DFT results

According to r2SCAN+U+rVV10, Co$_{2}$TcO$_{4}$(OH)$_{3}$ (space group P$\bar{3}$) has a rigidity modulus of 16 GPa and an E-modulus of 39 GPa.

According to r2SCAN+rVV10, AgIn$_{5}$Se$_{8}$ (space group Pmma) has a rigidity modulus of 18 GPa and an E-modulus of 49 GPa.

At the LDA level, Os$_{2}$Nb$_{4}$N$_{3}$ (space group R3m) shows a rigidity modulus of 120 GPa and an E-modulus of 322 GPa.

According to r2SCAN+U, Ba$_{16}$BeV$_{7}$F$_{48}$ (space group P$\bar{1}$) has a rigidity modulus of 18 GPa and an E-modulus of 46 GPa.

At the r2SCAN+U level, Ca$_{14}$Ti$_{13}$H$_{2}$O$_{39}$ (space group Pm) shows a rigidity modulus of 84 GPa and an E-modulus of 213 GPa.

At the r2SCAN+rVV10 level, Ga$_{4}$As$_{2}$S$_{3}$ (space group Cmc2$_{1}$) shows a rigidity modulus of 30 GPa and an E-modulus of 74 GPa.

According to r²SCAN, MgCd$_{2}$O$_{3}$ (space group C2/m) has a rigidity modulus of 66 GPa and an E-modulus of 173 GPa.

At the r²SCAN level, SrSc39O5N35 (space group P4/m) shows a rigidity modulus of 159 GPa and an E-modulus of 379 GPa.

According to r2SCAN+rVV10, Sr3Zn2As2S2 (space group C2/c) has a rigidity modulus of 31 GPa and an E-modulus of 78 GPa.

According to r²SCAN, scandia (Sc$_{2}$O$_{3}$) (space group Pbcn) has a rigidity modulus of 94 GPa and an E-modulus of 242 GPa. When Sc2O3 (cubic, Ia-3) is measured, the shear modulus is 90 GPa (293 K) and the Young's modulus is 220 GPa (293 K).

According to r²SCAN, ThMgSbN (space group R$\bar{3}$m) has a rigidity modulus of 44 GPa and an E-modulus of 111 GPa.

At the r2SCAN+U+rVV10 level, (H$_{3}$O)PbFe$_{5}$(HSO$_{4}$)$_{6}$(SO$_{4}$)$_{6}$ (space group P1) shows a rigidity modulus of 18 GPa and an E-modulus of 44 GPa.

At the r²SCAN level, Li$_{8}$Sr$_{3}$Ca$_{3}$Si$_{4}$N$_{12}$ (space group P2) shows a rigidity modulus of 71 GPa and an E-modulus of 172 GPa.

At the r²SCAN level, Be$_{2}$TeO$_{5}$ (space group C2/c) shows a rigidity modulus of 89 GPa and an E-modulus of 215 GPa.

According to r2SCAN+rVV10, La3PaO7 (space group Cmcm) has a rigidity modulus of 64 GPa and an E-modulus of 167 GPa.

According to r²SCAN, Sc$_{7}$Si$_{6}$S (space group Pmmn) has a rigidity modulus of 73 GPa and an E-modulus of 178 GPa.

At the r²SCAN level, Sn$_{5}$O(AsO$_{4}$)$_{6}$ (space group R$\bar{3}$) shows a rigidity modulus of 29 GPa and an E-modulus of 70 GPa.

According to r²SCAN, CaY3Si8CN13 (space group P3) has a rigidity modulus of 107 GPa and an E-modulus of 267 GPa.

At the r2SCAN+D4 level, SbSI (space group P-3m1) shows a rigidity modulus of 11 GPa and an E-modulus of 28 GPa.

According to r²SCAN, In$_{3}$GaO$_{6}$ (space group R3) has a rigidity modulus of 75 GPa and an E-modulus of 197 GPa.

According to r2SCAN+rVV10, Ti$_{2}$VFe$_{6}$AlSi$_{2}$ (space group Immm) has a rigidity modulus of 172 GPa and an E-modulus of 419 GPa.

According to r²SCAN, CsRhO2 (space group P63/mmc) has a rigidity modulus of 70 GPa and an E-modulus of 177 GPa.

According to r²SCAN, Sc$_{2}$InSe (space group P6$_{3}$/mmc) has a rigidity modulus of 43 GPa and an E-modulus of 107 GPa.

According to r²SCAN, SnGe$_{4}$Si$_{3}$ (space group P$\bar{4}$3m) has a rigidity modulus of 54 GPa and an E-modulus of 131 GPa.